HSE06 with spin–orbit coupling gives substitutional B on Si site 1 (1 Ti and 4 Si neighbors) in layer 2 of the a-Ti0.50Si0.50/Si interface (sample 11) an impurity segregation energy from the bulk of -0.688 eV and a change in electron barrier height (ΔΦB,n) of 0.101 eV. PET-MAD (a learned potential) predicts that oxygen chemisorbed on a one-atom-thick vanadium overlayer on rhodium on the (0001) face of titanium at +1 percent strain has an O adsorption energy at 1/4 ML coverage of -6.67 eV, an E_ads(O) from 1/4 to 1/2 ML of -6.46 eV, an energy of adsorption of additional oxygen from 1/2 up to 1 monolayer coverage of -5.63 eV and a vertical vibrational frequency of oxygen at a coverage of 1/4 monolayer of 404 cm^-1. PET-MAD (a learned potential) predicts that the Ru (10-11) GB with O at both interstitial site 1 and the small-volume substitutional site has a segregation energy normalised per defect of -0.963 eV, a γGB of -1.94 J/m² and an excess volume Vex of 1.80 Å. PET-MAD (a learned potential) predicts that a Σ9(114) grain boundary in Cu with C for its tight atom has a segregation energy normalised per defect of 0.267 eV and an excess volume Vex of 0.437 Å.